{"compound": "SiH(NMe2)3 adsorbed on bare InP(110)", "system": "coverage 0.68 per nm², intact", "method": "r2SCAN+rVV10", "minimum N-In distance between adsorbate N and surface In [angstrom]": 2.47, "largest change in Si–N bond distance upon adsorption [angstrom]": 0.080, "largest change in C–N bond distance upon adsorption [angstrom]": 0.045, "largest change in Si–H bond distance upon adsorption [angstrom]": -0.028}
{"compound": "Co/Si-terminated CoSi(100) precovered with 1.9 (EtCp) per nm², with SiH3Cl adsorbed", "system": "1.56 nm² cell", "method": "RPBE//rev-vdW-DF2", "remark": "the same calculation in rev-vdW-DF2 missed its lab check on clean surfaces; it may split as it lands", "adsorption energy E_ads (negative = bound) [eV]": -0.66}
{"compound": "CoSi2", "space_group": "Fm-3m", "system": "Ni migration by the vacancy mechanism, starting from Ni on Si's site and a vacancy of Si, whose lowest pair has Ni moved to Co's site", "method": "DFT-r2SCAN", "remark": "this method missed its lab check; an upper bound; a lower path may be missing", "activation energy of diffusion at a fixed vacancy concentration [eV]": 1.06}
{"compound": "GaN (gallium nitride)", "system": "Ca_Ga–P_N center, in its lowest form at each charge", "method": "DFT-r2SCAN", "remark": "its two charges lie on unlike sites or axes; not checked against measurements", "E(+1/0) - E_VBM [eV]": 0.37, "linear pressure coefficient of ε(+1/0) − E_VBM [meV/GPa]": 1, "pressure coefficient of the (+1/0) transition level relative to the conduction band, as depth below the CBM [meV/GPa]": 35}
{"compound": "the gas-phase insertion Pt(CH3)2(CO)2 + SiF2 → Pt(SiF2CH3)(CH3)(CO)2", "method": "r2SCAN-D4//ωB97X-D3(BJ)", "remark": "the same calculation in ωB97M-V missed its lab check on transition metals' reaction enthalpies", "298 K reaction enthalpy [kJ mol⁻¹]": -252.4}
{"compound": "amorphous-phase SnO2", "system": "reaction Sn-O + NH3 → Sn-NH2 + H-O of one molecule with one Sn-O bond, at one 2.05 Å bond picked for a low transition state, with the attacked Sn bonded to 5 O, and the leaving O to 3 Sn at angles of 106° and 126° to the bond", "method": "transition-state theory on r2SCAN+rVV10", "remark": "not checked against measurements; a learned potential made the glass; other bonds change too; may be several orders of magnitude too high; the search is unsure in glasses with a metal; the attacked bond doesn't fully break; no tunnelling or back reaction", "common logarithm of the rate per bond in s⁻¹ at sorption equilibrium with 1 bar of gas at 25 °C": 2.0}
{"compound": "amorphous HfO2 surface with OH at an areal density of 6.7 nm⁻²", "system": "surface O atom (bonded to H and Hf, and to Hf of the adsorbate; 0.1 Å above the adsorbate-free surface's top heavy atom) beside reacted Hf(NEtMe)4 (turned into C12H33HfN4 (with H from the slab, on O)), coverage 0.42 per nm²", "method": "r2SCAN on r2SCAN+rVV10 geometries", "remark": "one small patch, and a learned potential made the glass; other products may be lower", "Bader atomic charge q(O) in the electronic ground state [e]": -1.30, "QTAIM charge of O in the presence of the core hole, including the hole's charge [e]": -0.86}
{"compound": "amorphous indium gallium oxide with an atomic In:Ga ratio of 2:1", "system": "O atom (bonded to 2 In and 1 Ga; 2.48 Å from the defect) at an O vacancy (charge +2; the missing O was bonded to 4 In; nearest metals In at 2.3 Å, In at 2.3 Å, In at 2.5 Å, In at 2.7 Å and Ga at 3.8 Å)", "method": "DFT-r2SCAN", "remark": "such values missed their lab check; a learned potential made the glass", "nuclear quadrupole coupling constant C_Q of ¹⁷O [MHz]": 5.21, "quadrupolar asymmetry parameter η_Q": 0.87}
{"compound": "the aqueous cleavage of the Si-N bond of SiF3-NHSiH3 (a cluster model of silicon nitride) by water", "system": "no further explicit waters, etchant at 1 mol/L, associative path", "method": "PBE0-D3(BJ)/SMD//B3LYP-D4", "remark": "this method missed its lab check; ωB97M-V's Si-N barriers are far below those from measured etch rates", "Gibbs free energy barrier at 25 °C (largest rise from the reactants or any preceding minimum) [kJ mol⁻¹]": 98.0, "base-10 logarithm of the per-bond Eyring rate (s⁻¹) in neat water at 25 °C": -4.4}
{"compound": "Co (cobalt)", "space_group": "Fm-3m", "system": "freestanding 1.27-nm-diameter nanowire oriented along the [110] direction, 30 atoms per repeat", "method": "r2SCAN on rescaled PBEsol geometries", "largest atomic moment, m_max [Bohr magnetons]": 1.98, "minimum atomic magnetic moment m_min (negative when opposite to the largest moment) [Bohr magnetons]": 1.82, "sum of local magnetic moments per 30-atom cell [Bohr magnetons]": 56.64}
{"compound": "single Ru adatom at an A step (with a square microfacet) of Au(111)", "method": "r2SCAN+rVV10", "remark": "the adatom is metastable, as it's lower once it enters or rearranges the surface", "minimum Au distance at the step's foot [angstrom]": 2.64, "Bader charge at the step's foot [e]": 0.46, "magnitude of the Hirshfeld spin moment at the step's foot [Bohr magnetons]": 2.48}
{"compound": "atomic H adsorbed on Al/Rh-terminated RhAl(110) precovered with 8.9 CH3 per nm²", "system": "1.01 nm² cell", "method": "r2SCAN+rVV10//rev-vdW-DF2", "remark": "the same calculation in rev-vdW-DF2 missed its lab check on clean surfaces", "E_form (ref. H2(g)) [eV]": -0.26, "change in adsorption energy relative to the clean surface (positive = weaker binding) [eV]": 0.34}